Calculations on a Cl substitutional on O adjacent to a Ta substitutional on Zr in baddeleyite (ZrO$_2$) (charge -1, spin 1/2, on the O site with 3 Zr at a mean 2.09 Å, about C1 symmetry, nucleus: O with 3 Zr at 2.08 to 2.27 Å and 1 Ta at 2.16 Å, 2.16 Å from the atom with the most spin) with r2SCAN on HSE06 geometries (remark: this charge is never the stable one) yield a ¹⁷O nuclear quadrupole coupling e²Qq/h of -1.88 MHz and an integrated spin magnetization in the atom's Voronoi volume of 0.041 electrons.
With PBEsol on HSE06 geometries, we obtain for a N substitutional on O adjacent to a P substitutional on Si in zircon (ZrSiO$_4$) (charge -1, spin 1/2, about C1 symmetry, nucleus: O with 1 Si at 1.61 Å and 2 Zr at 2.19 to 2.21 Å, 2.21 Å from the atom with the most spin) (remark: this charge is never the stable one; the sign means little, as η is near 1) a ¹⁷O nuclear quadrupole coupling e²Qq/h of -2.42 MHz.
Calculations on an Ir substitutional on Hf in monoclinic HfO$_2$ (charge +2, spin 3/2, about C1 symmetry, nucleus: O with 1 Ir at 1.95 Å and 3 Hf at 2.28 to 2.57 Å, 1.95 Å from the atom with the most spin) with r2SCAN on HSE06 geometries (remark: the ground state is unsure) yield a ¹⁷O nuclear quadrupole coupling e²Qq/h of -4.37 MHz and an integrated spin magnetization in the atom's Voronoi volume of 0.228 electrons.
With r2SCAN on HSE06 geometries, we obtain for a Rh substitutional on Al in alpha-Al$_2$O$_3$ (R-3c) (charge -1, spin 1/2, about C1 symmetry, nucleus: O with 4 Al at 1.81 to 2.01 Å, 4.27 Å from the atom with the most spin) (remark: the sign means little, as η is near 1) a ¹⁷O nuclear quadrupole coupling e²Qq/h of 2.07 MHz.